First-principles data

formula	symmetry	case	method	remark	smallest-magnitude principal component of the carbon-13 HFC tensor [MHz]	middle principal component of the carbon-13 HFC tensor (ordered by magnitude) [MHz]	principal ¹³C hyperfine coupling constant of largest magnitude [MHz]	core spin-polarisation contribution to the ¹³C Fermi contact term [MHz]
C	Fd-3m	vacancy of C next to a vacancy of C, charge 0, spin 1, about C2 symmetry, nucleus: C with 4 C at 1.54 to 1.55 Å, 2.43 Å from the atom with the most spin, mean of 2 alike	HSE06	the ground state is unsure; may be spin-contaminated	12.6	12.7	19.1	-2.03
4H-carborundum	P6₃mc, hexagonal	V_Si-Oᵢ, 4H polytype, charge +1, spin 1/2, on the hexagonal site of Si, about Cs symmetry, nucleus: C with 4 Si at 1.88 to 1.89 Å, 2.89 Å from the atom with the most spin	HSE06	a lower, rearranged state exists	11.3	11.5	24.3	-4.25
sapphire (aluminium oxide)	-	point defect C_Al, charge 0, spin 1/2, about C3 symmetry, nucleus: C with 3 O at 1.40 Å, part of the defect and with the most spin	HSE06	-	464	464	710	-86.7
β-trisilicon tetranitride	-	C_Si-V_N, charge 0, spin 1/2, on the N site with 3 Si at a mean 1.73 Å, about Cs symmetry, nucleus: C with 3 N at 1.45 to 1.46 Å, part of the defect and with the most spin	HSE06	-	181	182	392	-80.4
alpha-quartz SiO2	P3221	C on O's site, charge +1, spin 1/2, about C1 symmetry, nucleus: C with 1 O at 1.38 Å and 2 Si at 1.84 to 1.85 Å, part of the defect and with the most spin	HSE06	this charge is never the stable one	39.4	43.0	244	-77.6
monoclinic zirconium oxide	-	point defect C_O, charge -1, spin 1/2, on the O site with 4 Zr at a mean 2.21 Å, about C1 symmetry, nucleus: C with 4 Zr at 2.17 to 2.28 Å, part of the defect and with the most spin	HSE06	this charge is never the stable one	-35.1	-36.6	139	-68.2
wurtzite AlN	P63mc	C on N's site, charge +1, spin 1, about C1 symmetry, nucleus: C with 4 Al at 1.97 to 2.15 Å, part of the defect and with the most spin	HSE06	-	-42.9	44.5	45.3	-66.0
diamond cubic Si	Fd-3m	Zn on Si's site next to interstitial C, charge -1, spin 1/2, about C2v symmetry, nucleus: C with 2 Si at 1.79 to 1.80 Å and 1 Zn at 1.94 Å, part of the defect and with the most spin	HSE06	a lower, rearranged state exists	6.84	10.9	159	-61.0